Simulation summary

| Compound | System | Method | Remark | Highest filled level relative to the wurtzite film's (aligned at the anions) [eV] | Lowest empty level relative to the wurtzite film's (aligned at the anions) [eV] |
|---|---|---|---|---|---|
| GaN, layered hexagonal, buckling suppressed by constraint, cation-site dopants Mg (8.33%) and Ti (8.33%) | in-plane lattice fixed to that of wurtzite (0001) at 0% biaxial strain, one Ga40Mg4Ti4N48 special quasirandom structure | HSE06 on r2SCAN+rVV10 geometries | not checked against measurements | 0.46 | 0.37 |
| AlN, layered hexagonal, buckling suppressed by constraint, cation-site dopants Zn (8.33%) and Hf (8.33%) | in-plane lattice fixed to that of wurtzite (0001) at -2% biaxial strain, one Al40Zn4Hf4N48 special quasirandom structure | HSE06 on r2SCAN+rVV10 geometries | not checked against measurements | 1.11 | 0.64 |
| AlN, layered hexagonal, buckling suppressed by constraint, cation-site dopants Mg (8.33%) and Si (8.33%) | in-plane lattice fixed to that of wurtzite (0001) at -1% biaxial strain, one Al40Mg4Si4N48 special quasirandom structure | HSE06 on r2SCAN+rVV10 geometries | not checked against measurements | 1.23 | 0.74 |
| h-BN-like ZnO with 8.33% Ca substitution on the cation sublattice, layers constrained to be planar | in-plane lattice fixed to that of wurtzite (0001) at -2% biaxial strain, one Zn44Ca4O48 special quasirandom structure | HSE06 on r2SCAN+rVV10 geometries | not checked against measurements | 0.07 | 0.06 |